DFT (r2SCAN) run on orthorhombic MgPd8Sn2 (space group Immm) finished: mean interband ε2 from 800 to 2500 nm = 34
DFT (r2SCAN) run on rhombohedral Ca2Pd2Au15 (space group R-3m) finished: mean interband ε2 from 800 to 2500 nm = 23
r2SCAN+rVV10 run on rhombohedral Y8Sn3Te4Se (space group R-3m) finished: mean interband ε2 from 800 to 2500 nm = 6.9
DFT (r2SCAN) run on tetragonal Ti2NbFe3 (space group P4/mmm) finished: mean interband ε2 from 800 to 2500 nm = 30
r2SCAN+rVV10 run on Sr2PtSb2 (space group C2/m) finished: mean interband ε2 from 800 to 2500 nm = 13
DFT (r2SCAN) run on tetragonal V4W5Cr (space group P4/mmm) finished: mean interband ε2 from 800 to 2500 nm = 33
DFT (r2SCAN) run on monoclinic HfZr3Se6 (space group C2/m) finished: mean interband ε2 from 800 to 2500 nm = 15
DFT (r2SCAN) run on Na9Sn4 (space group P63/mmc) finished: mean interband ε2 from 800 to 2500 nm = 11
DFT (r2SCAN) run on tetragonal HfTi4Rh5 (space group P4/mmm) finished: mean interband ε2 from 800 to 2500 nm = 34
DFT (r2SCAN) run on hexagonal CaAu9Bi2 (space group P63/mmc) finished: mean interband ε2 from 800 to 2500 nm = 48
DFT (r2SCAN) run on Pt5Ga (space group Cmmm) finished: mean interband ε2 from 800 to 2500 nm = 55
DFT (r2SCAN) run on orthorhombic Sr10Al4Si6O (space group Immm) finished: mean interband ε2 from 800 to 2500 nm = 8.9
r2SCAN+rVV10 run on orthorhombic Hg2GeSe (space group Pmn21) finished: mean interband ε2 from 800 to 2500 nm = 26
DFT (r2SCAN) run on tetragonal ZrRu2Zn (space group P4/mmm) finished: mean interband ε2 from 800 to 2500 nm = 36
DFT (r2SCAN) run on monoclinic Zr2ZnGa (space group P21/m) finished: mean interband ε2 from 800 to 2500 nm = 22
DFT (r2SCAN) run on orthorhombic TbIrGe2 (space group Immm) finished: mean interband ε2 from 800 to 2500 nm = 24
DFT (r2SCAN) run on tetragonal Zr4Co3Al16 (space group P4/mmm) finished: mean interband ε2 from 800 to 2500 nm = 36
DFT (r2SCAN) run on trigonal Sc3PS2 (space group P-3m1) finished: mean interband ε2 from 800 to 2500 nm = 1.3
DFT (r2SCAN) run on tetragonal Mg2TaPt9 (space group P4/mmm) finished: mean interband ε2 from 800 to 2500 nm = 32
DFT (r2SCAN) run on tetragonal BaPtIn2Ge (space group I4mm) finished: mean interband ε2 from 800 to 2500 nm = 19
DFT (r2SCAN) run on tetragonal Zr6CON (space group P42nm) finished: mean interband ε2 from 800 to 2500 nm = 26
DFT (r2SCAN) run on orthorhombic Y3Pt2Sn3 (space group Cmcm) finished: mean interband ε2 from 800 to 2500 nm = 27
DFT (r2SCAN) run on monoclinic Ta2V4Si3C3 (space group C2/c) finished: mean interband ε2 from 800 to 2500 nm = 42
DFT (r2SCAN) run on MnAlGe (space group Cm) finished: mean interband ε2 from 800 to 2500 nm = 34